Computed values

r2SCAN+rVV10 fit to orders, mean field run on CrFeO3 (R-3, No. 148), transition: Curie finished: Curie temperature T_C in the mean-field approximation (energy-mapping method) = 807 K
r2SCAN+U fit to orders, mean field run on MoFeF6 (R-3, No. 148), transition: Curie finished: Curie temperature T_C in the mean-field approximation (energy-mapping method) = 337 K
r2SCAN fit to orders, mean field run on Mn3NiMg2O8 (C2/m, No. 12), transition: Curie finished: Curie temperature T_C in the mean-field approximation (energy-mapping method) = 159 K
r2SCAN+rVV10 fit to orders, mean field run on Gd2Ca3Ba2Te8 (P2, No. 3), transition: Curie finished: Curie temperature T_C in the mean-field approximation (energy-mapping method) = 20 K
r2SCAN+U fit to orders, mean field run on Co2MgO3 (C2/m, No. 12), transition: Curie finished: Curie temperature T_C in the mean-field approximation (energy-mapping method) = 231 K
r2SCAN fit to orders, mean field run on RbCr5Se8 (C2/m) finished: Curie temperature T_C in the mean-field approximation (energy-mapping method) = 283 K
r2SCAN+U fit to orders, mean field run on RhFeF6 (R-3, No. 148) finished: Curie temperature T_C in the mean-field approximation (energy-mapping method) = 29 K
r2SCAN+U fit to orders, mean field run on MnO2 (P2/m, No. 10), transition: Curie finished: Curie temperature T_C in the mean-field approximation (energy-mapping method) = 144 K